{"compound": "Ti2MoNi", "space_group": "P4/mmm, #123", "method": "PBEsol", "mean ρ_0 × λ over crystal directions [10⁻¹⁶ Ω m²]": 9.210, "ab-plane ρ × λ [10⁻¹⁶ Ω m²]": 7.809, "out-of-plane (c-axis) ρλ product [10⁻¹⁶ Ω m²]": 14.36, "VRH Poisson's ratio": 0.371, "polycrystalline longitudinal elastic wave velocity v_l [km s⁻¹]": 5.748, "isotropic aggregate V_S [km s⁻¹]": 2.600}
{"compound": "ZrAuCu", "space_group": "P-6m2", "method": "PBEsol", "mean ρ_0 × λ over crystal directions [10⁻¹⁶ Ω m²]": 10.62, "ab-plane ρ × λ [10⁻¹⁶ Ω m²]": 13.00, "out-of-plane (c-axis) ρλ product [10⁻¹⁶ Ω m²]": 7.781, "VRH Poisson's ratio": 0.339, "polycrystalline longitudinal elastic wave velocity v_l [km s⁻¹]": 4.341, "isotropic aggregate V_S [km s⁻¹]": 2.142}
{"compound": "V2CGe", "space_group": "R3m, #160", "method": "PBEsol", "mean ρ_0 × λ over crystal directions [10⁻¹⁶ Ω m²]": 10.80, "ab-plane ρ × λ [10⁻¹⁶ Ω m²]": 9.782, "out-of-plane (c-axis) ρλ product [10⁻¹⁶ Ω m²]": 13.63, "VRH Poisson's ratio": 0.259, "polycrystalline longitudinal elastic wave velocity v_l [km s⁻¹]": 7.290, "isotropic aggregate V_S [km s⁻¹]": 4.160}
{"compound": "SrCu2P", "space_group": "I-4m2", "method": "PBEsol", "mean ρ_0 × λ over crystal directions [10⁻¹⁶ Ω m²]": 17.04, "ab-plane ρ × λ [10⁻¹⁶ Ω m²]": 18.93, "out-of-plane (c-axis) ρλ product [10⁻¹⁶ Ω m²]": 14.21, "VRH Poisson's ratio": 0.315, "polycrystalline longitudinal elastic wave velocity v_l [km s⁻¹]": 4.693, "isotropic aggregate V_S [km s⁻¹]": 2.439}
{"compound": "CaZnAl2", "space_group": "R-3m", "method": "PBEsol", "mean ρ_0 × λ over crystal directions [10⁻¹⁶ Ω m²]": 14.61, "ab-plane ρ × λ [10⁻¹⁶ Ω m²]": 14.30, "out-of-plane (c-axis) ρλ product [10⁻¹⁶ Ω m²]": 15.29, "VRH Poisson's ratio": 0.237, "polycrystalline longitudinal elastic wave velocity v_l [km s⁻¹]": 5.426, "isotropic aggregate V_S [km s⁻¹]": 3.187}